First-principles data

According to HSE06, tetragonal AlCrRh₄Ga₂ (space group P4/mmm) has an E_f of -0.90 eV per atom. According to SOGGA, BeCdSe2 (space group I-42d) has an electron effective mass m* of 0.16 mₑ. According to r2SCAN, monoclinic Mn₂NbS₄ (space group C2/m) (remark: doubtful: it relaxed to a cell whose proportions differ from the given one's by over 8%) has a V/N of 18.4 A^3/atom. According to AM05, tetragonal Sr₄Zr₃TiO₁₂ (space group P4/mmm) (under 2 GPa) has a reciprocal of the direction-averaged inverse hole effective mass of 1.425 mₑ. At the SevenNet-0 (machine-learned potential) level, trigonal CrVTiN₃ (space group P3m1) (remark: not the ground state) shows an E_f of -1.09 eV per atom. According to N12-SX, monoclinic In₂Ga₂SSe₃ (space group Pm) has a computed band gap of 1.68 eV. According to MACE-MPA-0 (machine-learned potential), hexagonal ReCoSi (space group P6̄2m) has a minimum optical phonon frequency ω_min at the Γ point (imaginary modes negative) of 64.79 cm^-1. According to r2SCAN, trigonal Cu₂TeSe₆ (space group P3̄1m) has a VRH shear modulus G of 22.68 GPa, a VRH Young's modulus of 61.66 GPa, a C11 of 110.4 GPa, a C12 of 49.43 GPa, a C13 of 60.55 GPa and a C33 of 96.66 GPa. According to SevenNet-0 (machine-learned potential), orthorhombic Cs₃H₂F (space group Cmmm) has a VRH shear modulus G of 4.09 GPa, a VRH Young's modulus of 10.34 GPa, a frequency of the highest optical mode at Γ in the computed cell of 560.5 cm^-1, a relative energy E_rel (reference: I4/mmm ordering) of 9.132 meV atom⁻¹, a ν_VRH of 0.263 and a longitudinal wave speed c_L in a polycrystal of 1.873 km/s. According to MACE-MPA-0 (machine-learned potential), monoclinic HfNb₂NiSi₄ (space group Pm) has a bulk modulus of 184 GPa. At the PBEsol level, trigonal TlNiAlF₆ (space group P312) shows a minimum optical phonon frequency ω_min at the Γ point (imaginary modes negative) of 54.81 cm^-1. According to LDA, orthorhombic BaLaNO (space group Pca2₁) has a computed band gap of 0.88 eV.